r²SCAN+rVV10 predicts that Al2Mo3GeSi3 (C2) has a median-to-maximum ratio of the plasma frequencies along the three principal axes of 0.64, a solar absorptance of a flat surface of 54 %, a T_vis (daylight, 10 nm thick film) of 22 %, a −ε1/ε2 at 633 nm of 0.00, a reflectance at 633 nm of 47 % and a reflectance difference between polarizations at 633 nm of 3 points.
DFT (r2SCAN) predicts that LaGaBiSb (C2221) has a median-to-maximum ratio of the plasma frequencies along the three principal axes of 1, a solar absorptance of a flat surface of 46 %, a T_vis (daylight, 10 nm thick film) of 24 %, a −ε1/ε2 at 633 nm of 0.00, a reflectance at 633 nm of 48 % and a reflectance difference between polarizations at 633 nm of 1 points.
DFT (r2SCAN) gives Ga3AgScTb (P3m1) a median-to-maximum ratio of the plasma frequencies along the three principal axes of 1, a solar absorptance of a flat surface of 45 %, a T_vis (daylight, 200 nm thick film) of 0.00 %, a −ε1/ε2 at 555 nm of 0.01, a reflectance at 555 nm of 58 % and a reflectance difference between polarizations at 555 nm of 7 points.
DFT (r2SCAN) gives TiHf4N4 (I4/m) a median-to-maximum ratio of the plasma frequencies along the three principal axes of 1, a solar absorptance of a flat surface of 37 %, a T_vis (daylight, 10 nm thick film) of 23 %, a −ε1/ε2 at 633 nm of 0.31, a reflectance at 633 nm of 67 % and a reflectance difference between polarizations at 633 nm of 15 points.
DFT (r2SCAN) predicts that V2Nb4Si5 (Ibam) has a median-to-maximum ratio of the plasma frequencies along the three principal axes of 0.86, a solar absorptance of a flat surface of 44 %, a T_vis (daylight, 200 nm thick film) of 0.00 %, a −ε1/ε2 at 555 nm of 0.00, a reflectance at 555 nm of 49 % and a reflectance difference between polarizations at 555 nm of 5 points.
DFT (r2SCAN) predicts that MoHfSi (Pnma) has a median-to-maximum ratio of the plasma frequencies along the three principal axes of 0.96, a solar absorptance of a flat surface of 45 %, a T_vis (daylight, 200 nm thick film) of 0.00 %, a −ε1/ε2 at 555 nm of 0.00, a reflectance at 555 nm of 53 % and a reflectance difference between polarizations at 555 nm of 2 points.
DFT (r2SCAN) gives ZrRh2Si (Cmcm) a median-to-maximum ratio of the plasma frequencies along the three principal axes of 0.68, a solar absorptance of a flat surface of 44 %, a T_vis (daylight, 10 nm thick film) of 19 %, a −ε1/ε2 at 633 nm of 0.00, a reflectance at 633 nm of 55 % and a reflectance difference between polarizations at 633 nm of 6 points.
r²SCAN+rVV10 gives LaTe2 (Pma2) (remark: only rough, in a semimetal) a median-to-maximum ratio of the plasma frequencies along the three principal axes of 0.73.
DFT (r2SCAN) gives Ta2Nb10RhAu3 (Pmmm) a median-to-maximum ratio of the plasma frequencies along the three principal axes of 0.99, a solar absorptance of a flat surface of 32 %, a T_vis (daylight, 10 nm thick film) of 13 %, a −ε1/ε2 at 633 nm of 0.21, a reflectance at 633 nm of 65 % and a reflectance difference between polarizations at 633 nm of 2 points.
DFT (r2SCAN) gives TaTi7C8 (Fm-3m) a median-to-maximum ratio of the plasma frequencies along the three principal axes of 1, a solar absorptance of a flat surface of 51 %, a T_vis (daylight, 10 nm thick film) of 26 %, a −ε1/ε2 at 633 nm of 0.00, a reflectance at 633 nm of 46 % and a reflectance difference between polarizations at 633 nm of 0 points.
r²SCAN+D4 gives Bi8Te3 (R-3m) (remark: only rough, in a semimetal) a median-to-maximum ratio of the plasma frequencies along the three principal axes of 1.
DFT (r2SCAN) predicts that Ta2BS (P63/mmc) has a median-to-maximum ratio of the plasma frequencies along the three principal axes of 1, a solar absorptance of a flat surface of 43 %, a T_vis (daylight, 200 nm thick film) of 0.00 %, a −ε1/ε2 at 555 nm of 0.00, a reflectance at 555 nm of 45 % and a reflectance difference between polarizations at 555 nm of 2 points.
DFT (r2SCAN) gives Ti4MgN5 (C2/m) a median-to-maximum ratio of the plasma frequencies along the three principal axes of 0.89, a solar absorptance of a flat surface of 43 %, a T_vis (daylight, 10 nm thick film) of 72 %, a −ε1/ε2 at 633 nm of 0.71, a reflectance at 633 nm of 44 % and a reflectance difference between polarizations at 633 nm of 19 points.
DFT (r2SCAN) predicts that Tl7Dy (Fm-3m) has a median-to-maximum ratio of the plasma frequencies along the three principal axes of 1, a solar absorptance of a flat surface of 20 %, a T_vis (daylight, 10 nm thick film) of 23 %, a −ε1/ε2 at 532 nm of 1.14, a reflectance at 532 nm of 74 % and a reflectance difference between polarizations at 532 nm of 0 points.
DFT (r2SCAN) gives SnZrMg2 (P4/mmm) a median-to-maximum ratio of the plasma frequencies along the three principal axes of 1, a solar absorptance of a flat surface of 48 %, a T_vis (daylight, 10 nm thick film) of 31 %, a −ε1/ε2 at 633 nm of 0.00, a reflectance at 633 nm of 51 % and a reflectance difference between polarizations at 633 nm of 15 points.
DFT (r2SCAN) gives Li4Pd3 (I4/mmm) a median-to-maximum ratio of the plasma frequencies along the three principal axes of 1, a solar absorptance of a flat surface of 31 %, a −ε1/ε2 at 1064 nm of 2.38, a reflectance at 1064 nm of 86 % and a reflectance difference between polarizations at 1064 nm of 0 points.